Formula	System	Functional	Remark	Result
the reaction SiF2I* → SiF2* + I* on Co/Si-terminated CoSi(100)	-	RPBE//rev-vdW-DF2	not checked against measurements	reaction energy at infinite separation of the adsorbed species 0.10 eV
the reaction CH2CHCH2* → CH2CHCH* + H* on Ru(0001)	-	RPBE//rev-vdW-DF2	not checked against measurements	reaction energy at infinite separation of the adsorbed species -0.26 eV
α-cristobalite SiO2(101) with 4.9 single silanols per nm²	reaction O-Hf(NEt2)3* → O-Hf(NEt2)(NEtCHMe)* + HNEt2 (hydrogen transfer between ligands; following O-H* + Hf(NEt2)4 → O-Hf(NEt2)3* + HNEt2; the grafted Hf is bonded to one O and one OH of the surface), 1.63 nm² cell	rev-vdW-DF2//r2SCAN+rVV10	not checked against measurements; other bonds change too	reaction energy with products at infinite separation 1.77 eV; ΔE(ads. products), pre-desorption reaction energy 0.75 eV; desorption energy E_des (gaseous product) 1.02 eV
reaction Ir(Cp)* → Ir* + (Cp)* on Ir(111)	-	r2SCAN+rVV10//rev-vdW-DF2	this method puts whole depositions too far uphill	reaction energy at infinite separation of the adsorbed species 0.58 eV